{"formula": "gas-phase dissociative ionization e⁻ + ZnEt(iBu) → Zn(iBu)⁺ + C2H5 + 2 e⁻", "xc": "B2GP-PLYP-D3(BJ)//ωB97X-D3(BJ)", "remark": "not checked against measurements", "thermochemical reaction threshold ΔE(0 K) [eV]": 9.46}
{"formula": "EI fragmentation Zn(NH₂)₂ + e⁻ → [NH₂]⁺ + Zn(NH₂) + 2e⁻ (gas phase)", "xc": "ωB97M-V//ωB97X-D3(BJ)", "remark": "not checked against measurements", "thermochemical reaction threshold ΔE(0 K) [eV]": 14.76}
{"formula": "the gas-phase ion-pair formation e⁻ + MoO2Cl(NMe2) → MoO2Cl⁻ + NMe2⁺ + e⁻", "xc": "PBE0-D3(BJ)//ωB97X-D3(BJ)", "remark": "not checked against measurements; a ground state's spin is unsure; the ion is taken intact, though it has a lower isomer", "thermochemical reaction threshold ΔE(0 K) [eV]": 9.82}
{"formula": "the gas-phase ion-pair formation e⁻ + WO2F → WOF⁺ + O⁻ + e⁻", "xc": "r2SCAN-D4//ωB97X-D3(BJ)", "remark": "not checked against measurements", "thermochemical reaction threshold ΔE(0 K) [eV]": 14.61}
{"formula": "gas-phase dissociative ionization e⁻ + HfCl3(OSiMe3) → HfCl3⁺ + OSiMe3 + 2 e⁻", "xc": "r2SCAN-D4//ωB97X-D3(BJ)", "remark": "not checked against measurements", "thermochemical reaction threshold ΔE(0 K) [eV]": 13.79}
{"formula": "the gas-phase dissociative electron attachment e⁻ + SbFBr2 → SbBr2 + F⁻", "xc": "ωB97M-V//ωB97X-D3(BJ)", "remark": "not checked against measurements", "thermochemical reaction threshold ΔE(0 K) [eV]": 1.17}
{"formula": "dissociative electron ionisation of an isolated CuCl(PH₃) molecule into CuCl⁺, neutral PH₃ and 2 outgoing electrons", "xc": "CCSD(T)//ωB97X-D3(BJ)", "remark": "not checked against measurements", "thermochemical reaction threshold ΔE(0 K) [eV]": 11.98}
{"formula": "electron-induced heterolytic cleavage TiF(NH₃) → Ti(NH₃)⁺ + F⁻ in the gas phase", "xc": "CCSD(T)//ωB97X-D3(BJ)", "remark": "not checked against measurements; a ground state's spin is unsure", "thermochemical reaction threshold ΔE(0 K) [eV]": 8.13}